{"compound": "Cd₃STeSe", "space_group": "Cm, no. 8", "method": "r2SCAN meta-GGA", "longitudinal speed of sound in a polycrystal [km/s]": 3.592, "transverse speed of sound in a polycrystal [km/s]": 1.683, "elastic Debye temperature [K]": 182.2}
{"compound": "Co₄WMoTi₆", "space_group": "I4/mmm, no. 139", "method": "DFT (PBEsol)", "longitudinal speed of sound in a polycrystal [km/s]": 5.723, "transverse speed of sound in a polycrystal [km/s]": 2.645, "elastic Debye temperature [K]": 371.5}
{"compound": "GaIn₅Pd₂Ir₄", "space_group": "I4/mmm, no. 139", "method": "DFT (PBEsol)", "longitudinal speed of sound in a polycrystal [km/s]": 4.345, "transverse speed of sound in a polycrystal [km/s]": 2.087, "elastic Debye temperature [K]": 275.8}
{"compound": "PtPdGe₂", "space_group": "Pmn2₁, no. 31", "method": "DFT (PBEsol)", "longitudinal speed of sound in a polycrystal [km/s]": 4.498, "transverse speed of sound in a polycrystal [km/s]": 2.263, "elastic Debye temperature [K]": 299.8}